First-principles data

r²SCAN+rVV10 with HSE06 band edges run on Cmcm ScGe (010)/F-43m AlAs (110) stack (remark: this method failed a lab check: a barrier's change between two metals on one substrate) finished: n-type Schottky barrier height = 0.96 eV, p-type Schottky barrier height = 1.02 eV
r²SCAN with HSE06 band edges run on RuAl on AlGaN2(0001) (remark: this method failed its lab check) finished: n-type Schottky barrier height = 2.25 eV, p-type Schottky barrier height = 1.93 eV
r²SCAN+rVV10 with HSE06 band edges run on P21/m HfTe3 (001)/Fd-3m Ge (100) stack (remark: this method failed a lab check: a barrier's change between two metals on one substrate) finished: n-type Schottky barrier height = 0.70 eV, p-type Schottky barrier height = -0.02 eV
r²SCAN+rVV10 with HSE06 band edges run on Pm-3m PrMg (111)/P63/mmc InSe (0001) stack (remark: this method failed a lab check: a barrier's change between two metals on one substrate; 4f levels left out) finished: n-type Schottky barrier height = 0.55 eV, p-type Schottky barrier height = 0.57 eV
r²SCAN with HSE06 band edges run on Ti2N–GaSb (001) interface (remark: this method failed its lab check) finished: n-type Schottky barrier height = 0.36 eV, p-type Schottky barrier height = 0.17 eV
r²SCAN with HSE06 band edges run on YAs on 3C-SiC(110) (remark: this method failed its lab check) finished: n-type Schottky barrier height = 0.59 eV, p-type Schottky barrier height = 1.63 eV
r²SCAN+rVV10 with HSE06 band edges run on CaMoO4 (001) with a Re (0001) overlayer (remark: the interface didn't stay intact) finished: n-type Schottky barrier height = 0.61 eV
r²SCAN+rVV10 with HSE06 band edges run on Fm-3m LaS(100) on Imm2 SrSi6N8(100) (remark: this method failed a lab check: a barrier's change between two metals on one substrate) finished: n-type Schottky barrier height = 1.60 eV, p-type Schottky barrier height = 2.84 eV
r²SCAN with HSE06 band edges run on InP3–Si (001) interface (remark: this method failed its lab check) finished: n-type Schottky barrier height = 0.24 eV, p-type Schottky barrier height = 0.88 eV
r²SCAN+rVV10 with HSE06 band edges run on Si2N2O (110) with a Sc (0001) overlayer finished: n-type Schottky barrier height = 2.91 eV
r²SCAN+rVV10 with HSE06 band edges run on P4/nmm HfSiS(001) on F-43m BeSe(110) (remark: this method failed a lab check: a barrier's change between two metals on one substrate) finished: n-type Schottky barrier height = 1.90 eV, p-type Schottky barrier height = 1.43 eV
r²SCAN+rVV10 with HSE06 band edges run on Ag(111) on LiF(110) (rock salt structure) finished: n-type Schottky barrier height = 6.09 eV
r²SCAN+rVV10 with HSE06 band edges run on monolayer arsenene on Ti2CCl2 (remark: this method failed a lab check: a barrier's change between two contacts, against spectra) finished: n-type Schottky barrier height = 1.127 eV, p-type Schottky barrier height = 0.978 eV
r²SCAN with HSE06 band edges run on V4As3–β-Ga2O3 (100) interface (remark: this method failed its lab check) finished: n-type Schottky barrier height = 0.64 eV, p-type Schottky barrier height = 3.55 eV
r²SCAN+rVV10 with HSE06 band edges run on Pnma TiSi (001)/P-4m2 InGaSb2 (100) [zincblende (110)] stack (remark: this method failed a lab check: a barrier's change between two metals on one substrate) finished: n-type Schottky barrier height = -0.13 eV, p-type Schottky barrier height = 0.24 eV
r²SCAN with hybrid band edges run on amorphous Y2Zr2O7 on GaN (remark: a learned potential made the glass; this method failed a lab check: barrier for electrons) finished: CBO (Y2Zr2O7 relative to GaN) = 1.394 eV
r²SCAN with HSE06 band edges run on Au3Zn–AlGaN2 (10-10) interface (remark: this method failed its lab check) finished: n-type Schottky barrier height = 1.95 eV, p-type Schottky barrier height = 2.24 eV
r²SCAN with HSE06 band edges run on Zr2Si–Si (001) interface, with segregated Ga (remark: this method failed its lab check) finished: n-type Schottky barrier height = 0.38 eV, p-type Schottky barrier height = 0.73 eV
r²SCAN+rVV10 with HSE06 band edges run on P63/mmc Ru (0001)/P42/mnm GeO2 (100) stack (remark: this method failed a lab check: a barrier's change between two metals on one substrate) finished: n-type Schottky barrier height = 0.36 eV, p-type Schottky barrier height = 3.39 eV
r²SCAN+rVV10 with HSE06 band edges run on CaMoO4 (001) with a Cu (001) overlayer finished: n-type Schottky barrier height = 0.55 eV
r²SCAN with HSE06 band edges run on Cu–BP (001) interface (remark: this method failed a lab check: a barrier's change between two contacts on one III–V crystal; this method failed a lab check: a barrier's change between two nitrides or other such compounds on Si or Ge) finished: n-type Schottky barrier height = 1.17 eV, p-type Schottky barrier height = 0.78 eV
r²SCAN+rVV10 with HSE06 band edges run on Fm-3m Al(100) on I-42d MgGeAs2(110) (remark: this method failed a lab check: a barrier's change between two metals on one substrate) finished: n-type Schottky barrier height = 0.65 eV, p-type Schottky barrier height = 0.87 eV
r²SCAN with HSE06 band edges run on TiP–Si (110) interface (remark: this method failed its lab check) finished: n-type Schottky barrier height = 0.42 eV, p-type Schottky barrier height = 0.70 eV
r²SCAN+rVV10 with HSE06 band edges run on P-3m1 Ti2O(0001) on Pnma SrZnO2(001) (remark: this method failed a lab check: a barrier's change between two metals on one substrate) finished: n-type Schottky barrier height = 0.72 eV, p-type Schottky barrier height = 3.14 eV